{"formula": "polar o-phase (Pca21) HfO2 (011) film with 12 layers of metal ions and vacuum on both sides", "case": "polar axis c, with 3 H2O taken up on each face and 1 × (H⁺ taken off on the positive face and H⁺ added on the negative face) per 37 Å² cell", "xc": "r2SCAN on r2SCAN+rVV10 geometries", "remark": "not checked against measurements; the bare film is only metastable", "total adsorption energy E_ads of H2O per cell, referenced to the clean film (negative = exothermic) [eV]": -10.212}
{"formula": "polar o-phase (Pca21) ZrO2 (001) film with 2 layers of metal ions and vacuum on both sides", "case": "polar axis c, with 2 H2O taken up on each face per 27 Å² cell", "xc": "r2SCAN+rVV10", "remark": "this method missed its lab check; includes the effect of the field from its faces' net charge; it may have no barrier to the lower form; rough, as the bare film leaves this phase; only metastable", "average adsorption energy E_ads per H2O molecule, referenced to the clean slab (negative if favourable) [eV]": -1.376}
{"formula": "a free-standing (101) film of 12 cation layers cut from polar orthorhombic (Pca21) Hf0.5Zr0.5O2", "case": "polar axis c, Hf and Zr in alternate planes, with 1 × (OH⁻ added on the positive face and H⁺ added on the negative face) per 37 Å² cell", "xc": "PBEsol on r2SCAN+rVV10 geometries", "remark": "not checked against measurements; the bare film is only metastable", "reaction energy relative to the bare film per pair of charges added to the surfaces, with uptake of H2O (negative if favorable) [eV]": -3.454}